Q: What does r2SCAN+rVV10 give for the reaction O-AlMe2* + iPrOH → O-AlMe(OiPr)* + CH4 (co-reactant's ligand exchange; following O-H* + AlMe3 → O-AlMe2* + CH4; the grafted Al is bonded to one O and one OH of the surface) on α-cristobalite SiO$_2$(101) surface with 4.9 single silanol groups/nm² (1.63 nm² cell) (remark: this method missed its lab check on barriers)?
A: The reaction barrier with respect to the adsorbed initial state is 0.84 eV, the transition state energy E$_{TS}$ referenced to the non-interacting reactants is -0.30 eV and the reverse barrier height measured from the adsorbed product state is 1.12 eV.